First-principles data

r2SCAN predicts that Cdᵢ in δ-strontium metasilicate has a binding energy of one added Cd atom of -3.08 eV, a volume that one added Cd atom takes up of 26.1 Å³ and a change of the cell's net moment with one Cd atom added of 0.00 μB.